First-principles data

## aqueous reaction that forms 2 mol of Sn(OH)<sub>3</sub>(CH<sub>3</sub>) from 1 mol each of H<sub>2</sub>O and Sn(OH)<sub>2</sub>(CH<sub>3</sub>)(OSn(OH)<sub>2</sub>(CH<sub>3</sub>)), 1 mol dm⁻³ in pure water, undissociated forms, no explicit solvent
PBE0-D3(BJ)/SMD//B3LYP-D4 results
remark: checked against only a few measurements
ΔG<sub>rxn</sub> at 25 °C: -11.6 kJ mol⁻¹

## aqueous-phase reaction between Si(OH)<sub>3</sub>(NHCH<sub>3</sub>) and HF forming CH<sub>3</sub>(NH<sub>2</sub>) and SiF(OH)<sub>3</sub>, 1 mol dm⁻³ in pure water, undissociated forms, no explicit solvent
ωB97M-V/SMD//B3LYP-D4 results
remark: checked against only a few measurements; the continuum hydrates HF too weakly
ΔG<sub>rxn</sub> at 25 °C: -85.4 kJ mol⁻¹
change in electronic energy on reaction: -81.5 kJ mol⁻¹

## aqueous-phase reaction between SiF<sub>2</sub>(OSiH<sub>3</sub>)<sub>2</sub> and H<sub>2</sub>O<sub>2</sub> forming SiF<sub>2</sub>(OOH)(OSiH<sub>3</sub>) and SiH<sub>3</sub>(OH), 1 mol dm⁻³ in pure water, undissociated forms, no explicit solvent
r²SCAN-D4/SMD//B3LYP-D4 results
remark: checked against only a few measurements
ΔG<sub>rxn</sub> at 25 °C: 38.9 kJ mol⁻¹

## aqueous-phase reaction between CH<sub>3</sub>C(O)OOH and Si<sub>2</sub>H<sub>6</sub> forming CH<sub>3</sub>COOH and SiH<sub>3</sub>(OSiH<sub>3</sub>), 1 mol dm⁻³ in pure water, undissociated forms, no explicit solvent
PBE0-D3(BJ)/SMD//B3LYP-D4 results
remark: checked against only a few measurements
ΔG<sub>rxn</sub> at 25 °C: -476.6 kJ mol⁻¹

## aqueous-phase reaction between SiF<sub>3</sub>(CH<sub>2</sub>CH<sub>2</sub>SiH<sub>3</sub>) and H<sub>2</sub>O forming SiH<sub>3</sub>(CH<sub>2</sub>CH<sub>3</sub>) and SiF<sub>3</sub>(OH), 1 mol dm⁻³ in pure water, undissociated forms, no explicit solvent
ωB97M-V/SMD//B3LYP-D4 results
remark: checked against only a few measurements
ΔG<sub>rxn</sub> at 25 °C: -92.7 kJ mol⁻¹
change in electronic energy on reaction: -78.2 kJ mol⁻¹

## aqueous-phase reaction between HF and Si(NH<sub>2</sub>)<sub>2</sub>(OSiH<sub>3</sub>)(NHSiH<sub>3</sub>) forming SiH<sub>3</sub>(NH<sub>2</sub>) and SiF(NH<sub>2</sub>)<sub>2</sub>(OSiH<sub>3</sub>), 1 mol dm⁻³ in pure water, undissociated forms, no explicit solvent
r²SCAN-D4/SMD//B3LYP-D4 results
remark: checked against only a few measurements; the continuum hydrates HF too weakly
ΔG<sub>rxn</sub> at 25 °C: -84.8 kJ mol⁻¹

## aqueous-phase reaction of Y(OH)<sub>2</sub>(OYCl<sub>2</sub>(H<sub>2</sub>O))(H<sub>2</sub>O) with HF to give YFCl<sub>2</sub>(H<sub>2</sub>O) and Y(OH)<sub>3</sub>(H<sub>2</sub>O), 1 mol dm⁻³ in pure water, undissociated forms, no explicit solvent
ωB97M-V/SMD//B3LYP-D4 results
remark: checked against only a few measurements; the continuum hydrates HF too weakly
ΔG<sub>rxn</sub> at 25 °C: -24.8 kJ mol⁻¹
change in electronic energy on reaction: -4.2 kJ mol⁻¹

## the aqueous reaction CH3C(O)OOH + Si(OH)(GeH3)(SiH3)2 → CH3COOH + Si(OH)(SiH3)2(OGeH3), undissociated molecules at 1 mol/L in pure water, no explicit solvent
PBE0-D3(BJ)/SMD//B3LYP-D4 results
remark: checked against only a few measurements
ΔG<sub>rxn</sub> at 25 °C: -423.0 kJ mol⁻¹

## aqueous-phase reaction between H<sub>2</sub>O and SiH(OH)<sub>2</sub>(OSiH<sub>3</sub>) forming SiH<sub>3</sub>(OH) and SiH(OH)<sub>3</sub>, 1 mol dm⁻³ in pure water, undissociated forms, no explicit solvent
LC-ωPBE-D3(BJ)/SMD//B3LYP-D4 results
remark: checked against only a few measurements
ΔG<sub>rxn</sub> at 25 °C: 5.9 kJ mol⁻¹

## aqueous-phase reaction between NH<sub>3</sub> and Si(OH)<sub>4</sub> forming Si(OH)<sub>3</sub>(NH<sub>2</sub>) and H<sub>2</sub>O, 1 mol dm⁻³ in pure water, undissociated forms, no explicit solvent
r²SCAN-D4/SMD//B3LYP-D4 results
remark: checked against only a few measurements
ΔG<sub>rxn</sub> at 25 °C: 47.3 kJ mol⁻¹

## the aqueous reaction H3PO4 + Ga(OH)2(OGaF2(H2O))(H2O) → P(O)(OH)2(OGaF2(H2O)) + Ga(OH)3(H2O), undissociated molecules at 1 mol/L in pure water, no explicit solvent
LC-ωPBE-D3(BJ)/SMD//B3LYP-D4 results
remark: checked against only a few measurements
ΔG<sub>rxn</sub> at 25 °C: 9.7 kJ mol⁻¹

## Si(NH<sub>2</sub>)<sub>3</sub>(NHSiH<sub>3</sub>) + H<sub>3</sub>PO<sub>4</sub> → SiH<sub>3</sub>(NH<sub>2</sub>) + Si(NH<sub>2</sub>)<sub>3</sub>(OP(O)(OH)<sub>2</sub>) in aqueous solution, 1 mol dm⁻³ in pure water, undissociated forms, no explicit solvent
ωB97M-V/C-PCM//B3LYP-D4 results
remark: checked against only a few measurements
ΔG<sub>rxn</sub> at 25 °C: -64.8 kJ mol⁻¹

## aqueous reaction H2O + [Si(OH)3(OAl(OH)3)]⁻ → Si(OH)4 + [Al(OH)4]⁻, 1 mol dm⁻³ in pure water, undissociated forms, no explicit solvent
LC-ωPBE-D3(BJ)/SMD//B3LYP-D4 results
remark: checked against only a few measurements
ΔG<sub>rxn</sub> at 25 °C: 24.9 kJ mol⁻¹

## aqueous-phase reaction between H<sub>2</sub>O<sub>2</sub> and Ge(OH)(GeH<sub>3</sub>)<sub>2</sub>(SiH<sub>3</sub>) forming H<sub>2</sub>O and Ge(OH)(GeH<sub>3</sub>)<sub>2</sub>(OSiH<sub>3</sub>), 1 mol dm⁻³ in pure water, undissociated forms, no explicit solvent
r²SCAN-D4/SMD//B3LYP-D4 results
remark: checked against only a few measurements
ΔG<sub>rxn</sub> at 25 °C: -434.5 kJ mol⁻¹

## aqueous reaction H3PO4 + Sn(OH)3(OSi(OH)3) → Si(OH)3(OP(O)(OH)2) + Sn(OH)4, 1 mol dm⁻³ in pure water, undissociated forms, no explicit solvent
LC-ωPBE-D3(BJ)/SMD//B3LYP-D4 results
remark: checked against only a few measurements
ΔG<sub>rxn</sub> at 25 °C: 1.0 kJ mol⁻¹

## the aqueous reaction CH3COOH + Si(OH)3(OSiH3) → Si(OH)3(OC(O)(CH3)) + SiH3(OH), undissociated molecules at 1 mol/L in pure water, no explicit solvent
LC-ωPBE-D3(BJ)/SMD//B3LYP-D4 results
remark: checked against only a few measurements
ΔG<sub>rxn</sub> at 25 °C: 30.6 kJ mol⁻¹

## aqueous reaction HF + H8OSi4 (SMILES O[SiH]1[SiH2][SiH2][SiH2]1) → SiHF(OH)(SiH2SiH2SiH3), 1 mol dm⁻³ in pure water, undissociated forms, no explicit solvent
LC-ωPBE-D3(BJ)/SMD//B3LYP-D4 results
remark: checked against only a few measurements; the continuum hydrates HF too weakly
ΔG<sub>rxn</sub> at 25 °C: -153.5 kJ mol⁻¹

## H<sub>2</sub>SO<sub>4</sub> + Si(OH)<sub>3</sub>(OSiH<sub>3</sub>) → Si(OH)<sub>3</sub>(OS(O)<sub>2</sub>(OH)) + SiH<sub>3</sub>(OH) in water, 1 mol dm⁻³ in pure water, undissociated forms, no explicit solvent
DLPNO-CCSD(T)/CBS//B3LYP-D4 plus ωB97M-V/SMD solvation results
remark: checked against only a few measurements
ΔG<sub>rxn</sub> at 25 °C: 20.1 kJ mol⁻¹

## aqueous HCl + Nb(O)(OH)₂(ONb(O)(OH)₂) reaction that gives Nb(O)Cl(OH)₂ + Nb(O)(OH)₃, undissociated molecules at 1 mol/L in pure water, no explicit solvent
ωB97M-V/C-PCM//B3LYP-D4 results
remark: checked against only a few measurements
ΔG<sub>rxn</sub> at 25 °C: -14.5 kJ mol⁻¹

## the aqueous reaction HF + Sn(OH)3(OIn(OH)2(H2O)) → InF(OH)2(H2O) + Sn(OH)4, undissociated molecules at 1 mol/L in pure water, no explicit solvent
PBE0-D3(BJ)/SMD//B3LYP-D4 results
remark: checked against only a few measurements; the continuum hydrates HF too weakly
ΔG<sub>rxn</sub> at 25 °C: -39.4 kJ mol⁻¹

## aqueous-phase reaction between H<sub>2</sub>O and GeH(OH)<sub>2</sub>(SiH<sub>3</sub>) forming GeH(OH)<sub>3</sub> and SiH<sub>4</sub>, 1 mol dm⁻³ in pure water, undissociated forms, no explicit solvent
LC-ωPBE-D3(BJ)/SMD//B3LYP-D4 results
remark: checked against only a few measurements
ΔG<sub>rxn</sub> at 25 °C: -33.9 kJ mol⁻¹

## the aqueous reaction SiF3(N(SiH3)2) + H2O2 → SiF3(OOH) + SiH3(NHSiH3), undissociated molecules at 1 mol/L in pure water, no explicit solvent
r²SCAN-D4/SMD//B3LYP-D4 results
remark: checked against only a few measurements
ΔG<sub>rxn</sub> at 25 °C: -3.1 kJ mol⁻¹

## the aqueous reaction H2O + [Si(OH)3(OB(OH)3)]⁻ → [B(OH)4]⁻ + Si(OH)4, undissociated molecules at 1 mol/L in pure water, no explicit solvent
LC-ωPBE-D3(BJ)/SMD//B3LYP-D4 results
remark: checked against only a few measurements
ΔG<sub>rxn</sub> at 25 °C: 10.7 kJ mol⁻¹

## the aqueous reaction Si(OH)2(OSiH3)(CH2CH2CH3) + HF → SiF(OH)2(CH2CH2CH3) + SiH3(OH), undissociated molecules at 1 mol/L in pure water, no explicit solvent
PBE0-D3(BJ)/SMD//B3LYP-D4 results
remark: checked against only a few measurements; the continuum hydrates HF too weakly
ΔG<sub>rxn</sub> at 25 °C: -30.7 kJ mol⁻¹